Computed values

formula & system & method & remark & result \\
\hline
Al(CH₃)₂Cl adsorbed on Al-terminated θ-CuAl₂(001) precovered with 2.2 hfac per nm² & 1.83 nm² cell, hfac: hexafluoroacetylacetonate & rev-vdW-DF2 & the layer rearranges into a lower form than its reference; the layer has a lower arrangement that the search missed; the search may have missed a lower arrangement of the layer & shortest adsorbate-to-substrate Cl–Al bond distance 2.39 Å; maximum Al–C bond distance in the adsorbate 1.96 Å; aluminum–chlorine bond length in the adsorbate 2.30 Å \\
adsorbed TaCl₅ on Al-terminated Al₃Ta(110) carrying 4.3 pre-adsorbed I per nm² & 1.4 nm² cell & rev-vdW-DF2 & - & shortest adsorbate-to-substrate Cl–Al bond distance 2.39 Å; maximum Ta–Cl bond distance in the adsorbate 2.52 Å \\